Calculated properties

crystal & space group & system & functional & result \\
\hline
YLaRu2Sn2 & P4mm, tetragonal & on the lattice of CaLaRu2Sn2 & mBEEF & electronic DOS in a window of about ±0.2 eV centered on the Fermi energy 0.647 states/eV per atom \\
iron pernitride & Pnnm, orthorhombic & - & DFT (PBEsol) & electronic DOS in a window of about ±0.2 eV centered on the Fermi energy 0.793 states/eV per atom; DOS spin polarization near EF -20.61 %; largest on-site spin moment 0.068 μ_B \\
Sr2PdPt & R3m, rhombohedral & on the lattice of Sr2PdCu & DFT (PBEsol) & electronic DOS in a window of about ±0.2 eV centered on the Fermi energy 0.637 states/eV per atom; Fermi-surface average of vF 2.682 10⁵ m/s \\
SrAgLiGe2 & I-4m2 & - & r2SCAN+SOC & electronic DOS in a window of about ±0.2 eV centered on the Fermi energy 0.322 states/eV per atom \\
Sn5C & P3m1 & - & r2SCAN+SOC & electronic DOS in a window of about ±0.2 eV centered on the Fermi energy 0.235 states/eV per atom \\
Sc2RuNi & Fm-3m, cubic & - & TPSS & electronic DOS in a window of about ±0.2 eV centered on the Fermi energy 0.437 states/eV per atom; Fermi-surface average of vF 4.329 10⁵ m/s \\
Ti6IrPd & I4/mmm & - & HSE12s & electronic DOS in a window of about ±0.2 eV centered on the Fermi energy 0.913 states/eV per atom \\
Si7C & Pm, monoclinic & - & optB88-vdW & electronic DOS in a window of about ±0.2 eV centered on the Fermi energy 0.060 states/eV per atom \\
TiV2Ru & F-43m, cubic & at 9 GPa & AM05 & electronic DOS in a window of about ±0.2 eV centered on the Fermi energy 1.060 states/eV per atom; Fermi-surface average of vF 4.051 10⁵ m/s \\
W5Ti3 & Pm, monoclinic & - & DFT-LDA & electronic DOS in a window of about ±0.2 eV centered on the Fermi energy 1.014 states/eV per atom \\
MoNb4N5 & P-6m2, hexagonal & - & LDA (VWN) & electronic DOS in a window of about ±0.2 eV centered on the Fermi energy 0.235 states/eV per atom \\
BaHgSbH & P4/nmm, tetragonal & on the lattice of BaHgAsH & PBEsol+D3(BJ) & electronic DOS in a window of about ±0.2 eV centered on the Fermi energy 0.127 states/eV per atom \\
ordered Sn0.5Ge0.25Si0.25 & Pmm2, orthorhombic & -0.75% uniaxial strain along [010] & SCAN & electronic DOS in a window of about ±0.2 eV centered on the Fermi energy 0.045 states/eV per atom \\
Sr2Pt3Sn & R-3m & - & WC & electronic DOS in a window of about ±0.2 eV centered on the Fermi energy 0.489 states/eV per atom \\
RhSn2 & I4/mcm, tetragonal & - & HSE12s & electronic DOS in a window of about ±0.2 eV centered on the Fermi energy 0.306 states/eV per atom \\
Sr2Ir2AlSi & P4mm, tetragonal & - & HSE12 & electronic DOS in a window of about ±0.2 eV centered on the Fermi energy 0.408 states/eV per atom; GH 40.69 GPa; E_VRH 94.10 GPa; elastic stiffness coefficient c11 181.9 GPa; elastic stiffness coefficient c12 45.71 GPa; elastic stiffness coefficient c13 20.31 GPa \\